| formula | space group | case | functional | remark | result |
|---|---|---|---|---|---|
| one excess In atom in hydrogenated a-Si with 10% H | - | charge state +1, averaged over cells | r2SCAN | not checked against measurements; a learned potential made the glass; a lower path may be missing; a saddle is unconfirmed; may be too low, as a lower state was found | effective migration barrier over 10 Å, measured from the lowest site 2.67 eV |
| amorphous TiO2 with 4.1 OH per nm² | - | MoCl5 adsorbed on a full inhibitor layer of acetylacetone (enol) (bound by Hacac + OH* → C5H7O2* + H2O; 2.0 per nm²), 1.46 nm² cell, gas at 10 Pa | transition-state theory on r2SCAN+rVV10 | not checked against measurements; one patch of a glass that a learned potential made; with estimated vibrations | lg θeq for molecular adsorption at 400 °C, with no reactions considered -6.9 |
| β-Si3N4(0001) with 6.0 Cl and 6.0 NH per nm² | - | etch step (*N)2(*NH)SiCl + HF(g) + NH3(g) → (*N)2(*NH)SiF + HCl(g) + NH3(g) (HF replacing Cl, with NH3 as the proton's relay), 1.50 nm² cell | r2SCAN+rVV10 | the saddle covers only a later part of the step | vibrational zero-point correction to ΔE‡ with respect to the pre-reaction adsorption complex 0.09 eV; zero-point energy difference, transition state minus isolated reactants 0.24 eV |
| adsorbate-free Si(001)-(2x1) | - | band of the Si-H stretch of SiH bonded to C and two Si (one mode per cell) at the reacting site after the step Si2H6(g) → Si2H5* + H* (at the two atoms of one dimer (bare Si and bare C)), 2.4 nm² supercell | r2SCAN+rVV10 | the product may have lower forms | harmonic normal-mode frequency 2157 cm-1; Morse-estimated fundamental ν01 2078 cm-1; vibrational wavenumber in the harmonic approximation with hydrogen exchanged for deuterium 1549 cm-1 |
| isolated neutral Be–Be atom pair | - | lowest-lying state found, measured from the free-atom dissociation limit | scalar-relativistic ωB97M-V | not checked against measurements | interatomic potential at 2 Å 0.480 eV; interatomic potential at 2.2 Å 0.185 eV |
| a-GaZnO (Ga:Zn = 1:2) | - | O atom (bonded to 1 Ga and 3 Zn; 2.81 Å from the defect) at interstitial H (charge +1; as a hydroxyl; nearest metals Zn at 2.5 Å, Zn at 2.5 Å, Zn at 2.7 Å, Zn at 2.9 Å and Zn at 3.2 Å) | HSE06 on r2SCAN geometries | such values missed their lab check; a learned potential made the glass; includes a lasting rearrangement of the glass | C_Q (e²qQ/h) of ¹⁷O 3.64 MHz |
| reaction Ir(MeCp)(chd)* → Ir(cyclo[CH2CHCHCHCHCH])(MeCp)* + H* on Ir(211) | - | chd: 1,3-cyclohexadiene | rev-vdW-DF2 | this method missed its lab check; DFT didn't follow the whole path | Ea from the adsorbed reactant 0.96 eV; energy of the activated complex relative to the reactant in the gas phase -3.95 eV |
| H interstitial near the interfaces of a Hf0.5Zr0.5O2/SiO2/Si(001) gate stack | - | 1.4 Å into the amorphous Hf0.5Zr0.5O2 from interface 3, the second interface of SiO2 with Hf0.5Zr0.5O2, bonded to 1 O at charge +1, bonded to 2 Hf + 1 Zr at charge -1, Fermi level at the VBM of Si, against H2 molecules | HISS | one site in one model; includes a wider rearrangement of the stack; its depth differs with its charge; not checked against measurements | defect formation energy E_f for q = -1 1.01 eV |
| monoclinic zirconia | P21/c, #14 | point defect C_Zr, charge state 0, off-center C resembling a vacancy-interstitial pair, defect density 1e20 cm⁻³, directional average | PBEsol (partly with r2SCAN force constants) + T-matrix and Boltzmann transport | the same calculation in r2SCAN missed its lab check; the host's anharmonic force constants fit less well than usual | lattice thermal conductivity κL at 200 K 11.3 W/(m K); lattice thermal conductivity κL at 400 K 6.46 W/(m K); lattice thermal conductivity κL at 600 K 4.75 W/(m K) |
| InGaZnO4 | P2/m | Sn on Ga's site, Ga and Zn ordered in rows, charge +1, atom: Ga with 5 O at 1.88 to 2.25 Å, 3.2 Å from the defect | PBEsol ΔSCF on r2SCAN geometries | such values missed their lab check, which had only other elements | ΔBE(Ga 2p) vs. defect-free bulk 0.51 eV |
| SiGe (F-43m) with 6.25% of the Si atoms replaced by P (1.5×10²¹ cm⁻³) | - | periodically doped ordered alloy, neutral impurities, r2SCAN cell parameters from before doping, excluding SOC | r2SCAN | the same calculation in HSE06 missed its lab check | calculated band gap change of the undoped host at the same electron concentration in a jellium background -0.017 eV |
| reaction Al(Me-amd)(CH3)* → Al(CH3)* + Me-amd* on Ru(10-15) | - | Me-amd: N,N'-dimethylacetamidinate | harmonic transition-state theory on optB88-vdW//rev-vdW-DF2 | the same calculation in rev-vdW-DF2 missed its lab check on barriers; no saddle, as the path falls straight to the products | lg(k_fwd/s⁻¹) at 200 °C 12.3; lg(k_fwd/s⁻¹) at 300 °C 12.4; lg(k_fwd/s⁻¹) at 400 °C 12.5; common logarithm of the rate constant of the back reaction in s⁻¹ per site, at 300 °C and unit coverages 7.8 |